{"compound": "SnGe2SiO8", "space_group": "No. 12", "system": "neutral vacancy on the O sublattice (next to 2 Ge and 1 Sn), 36-atom cell, μi = μi(pure element)", "method": "MACE-MPA-0 (machine-learned potential)", "defect formation enthalpy ΔHf [eV]": 4.37}
{"compound": "Fe3CoB2", "space_group": "No. 42", "system": "neutral vacancy on the Fe sublattice (next to 4 B, 3 Co and 8 Fe), +1.6% biaxial strain in the (010) plane ({110} in the parent tetragonal cell), 24-atom supercell, referenced to the pure elements", "method": "DFT (LDA)", "defect formation enthalpy ΔHf [eV]": 2.44}
{"compound": "WSSe", "space_group": "No. 187", "system": "neutral vacancy on the W sublattice (next to 6 Se), 24-atom cell, μi = μi(pure element)", "method": "DFT (LDA)", "remark": "doubtful: it includes the strain energy of another functional's geometry", "defect formation enthalpy ΔHf [eV]": 4.96}
{"compound": "Ir2PtNiSi4", "space_group": "Pm", "system": "neutral Ir vacancy (site 2 of 2), 32-atom cell, from the pure elements", "method": "vdW-DF-C09", "remark": "doubtful: it includes the strain energy of another functional's geometry", "defect formation enthalpy ΔHf [eV]": 2.49}
{"compound": "ordered AlAs0.5Sb0.5", "space_group": "No. 160", "system": "neutral Al on the Sb site, 28-atom cell, μi = μi(pure element)", "method": "LAK", "remark": "doubtful: it includes the strain energy of another functional's geometry", "defect formation enthalpy ΔHf [eV]": 2.70}
{"compound": "β-Ge3N4", "space_group": "P63/m", "system": "neutral Ge vacancy, 28-atom cell, Ge-rich", "method": "MACE-MPA-0 (machine-learned potential)", "defect formation enthalpy ΔHf [eV]": 8.64}
{"compound": "ordered W0.5Mo0.5O3", "space_group": "No. 7", "system": "neutral vacancy on the O sublattice (site 1 of 6), 32-atom cell, μi = μi(pure element)", "method": "DFT-PBEsol", "defect formation enthalpy ΔHf [eV]": 3.80}
{"compound": "SnPt3SSe7", "space_group": "No. 6", "system": "neutral vacancy on the Pt sublattice (next to 2 S and 4 Se), 24-atom cell, μi = μi(pure element)", "method": "PBE+D3(BJ)", "defect formation enthalpy ΔHf [eV]": 3.04}
{"compound": "SrIn2P2", "space_group": "No. 194", "system": "neutral In on the Sr site, 30-atom cell, μi = μi(pure element)", "method": "DFT (LDA)", "remark": "doubtful: it includes the strain energy of another functional's geometry", "defect formation enthalpy ΔHf [eV]": 3.28}
{"compound": "Bi2OSe2", "system": "neutral vacancy on the Bi sublattice (4-fold site) in a sheet, 20-atom cell, μi = μi(pure element)", "method": "DFT (r2SCAN)", "remark": "doubtful: it includes the strain energy of another functional's geometry", "defect formation enthalpy ΔHf [eV]": 3.69}
{"compound": "Sn3PtSe8", "space_group": "No. 10", "system": "neutral interstitial Li, 24-atom cell, μi = μi(pure element)", "method": "r²SCAN+D3(BJ)", "defect formation enthalpy ΔHf [eV]": -1.57}
{"compound": "Nb2CAs MAX phase", "space_group": "P63/mmc", "system": "neutral As-on-C antisite, 32-atom cell, from the pure elements", "method": "DFT (r2SCAN)", "defect formation enthalpy ΔHf [eV]": 2.14}